Simulation summary

| Formula | Space group | Theory | Remark | Calculated bandgap [eV] | expt. |
|---|---|---|---|---|---|
| Ga5Pr3O12 | Pm | HSE06 | 4f levels left out | 4.54 | - |
| Sn2InSbO8 | C2/m | r2SCAN | - | 1.72 | - |
| MgKP | P4/nmm | HSE06 | - | 2.50 | - |
| ordered KBr0.5Cl2.5 | R-3m | DD-r²SCANH with spin-orbit coupling | - | 4.71 | - |
| MgNa2F4 | Cmmm | HSE06 | - | 8.87 | - |
| CASN | Cc | DD-r²SCANH | - | 5.59 | CaAlSiN3 (orthorhombic, Cmc21): band gap = 4.91 eV |
| BiBrCl2 | Immm | HSE06 | - | 2.30 | - |
| BaKPS4 | Pnma | HSE06 | - | 3.29 | - |
| strontium nitride bromide | R-3m | G0W0 with spin-orbit coupling | - | 3.23 | - |
| Cd3LaTlSe5 | P3m1 | DD-r²SCANH with spin-orbit coupling | - | 1.98 | - |
| Hg5ZrMg3 | I4mm | r²SCAN+rVV10 | - | 0.00 | - |
| W4Rb2O13 | P6 | r2SCAN | - | 2.65 | - |
| RbHTeO3 | P-1 | GW (G0W0 from r²SCAN) | - | 5.73 | - |
| HfCsF5 | Pnma | HSE06 | - | 9.25 | - |
| ZnCuAsSe4 | I-4 | HSE06 | - | 1.20 | - |
| RuSc2NiTe2 | I-42d | r²SCAN+rVV10 | - | 0.46 | - |